Simulation summary

crystal & system & method & remark & carbon-hydrogen distance in the activated complex (bond being broken) [Å] & ν‡ (magnitude of the imaginary frequency, fixed slab) [1/cm] & net Bader charge of the adsorbate at the transition state [e] & ΔZPE‡ (forward) [eV] \\
\hline
reaction ScCp2Cl* → Sc(cyclo[CCHCHCHCH])CpCl* + H* on Al/Sc-terminated Al3Sc(111) precovered with 10.3 H per nm² & 2.03 nm² cell & rev-vdW-DF2 & - & 1.45 & 1196 & -0.94 & -0.19 \\
reaction Ni(CH2CHCH2)(Cp)* → Ni(CH2CHCH)(Cp)* + H* on Ni-terminated δ-Ni2Si(100) (axes b < a < c) precovered with 7.6 H per nm² & 1.05 nm² cell & rev-vdW-DF2 & the barrier may be too high, as the path starts above the reactants' lowest state; the layer rearranges into a higher form than its reference, and a lower one may exist & 1.96 & 388 & -0.60 & -0.13 \\